MnCs3H6 (Fm-3m)
functional: r2SCAN
energy of formation: -0.2 eV per atom